DFT results

formula  system  method  remark  result
isolated slab of 12 cation layers cleaved from bulk α-Al2O3 (corundum, R-3c) along the (10-10) plane  +2% biaxially strained bare slab, indexed to a 4.8 × 4.8 × 13.0 Å cell  r2SCAN on r2SCAN+rVV10 geometries  not checked against measurements  surface energy (mean of both faces, relative to the equally strained crystal) 2.3 J/m²; energy relative to the bulk α (corundum, R-3c) phase without strain 412.4 meV per cation; energy of the equally strained crystal that it was cut from relative to the bulk α (corundum, R-3c) phase without strain 23.7 meV per cation; magnitude of the difference between its faces' vacuum levels 0.00 eV
one Zn atom on suspended graphene with a H-saturated double vacancy, each of its 4 edge atoms bearing one H  -  r2SCAN+rVV10  not checked against measurements  barrier to pass through the sheet from where it lands 2.53 eV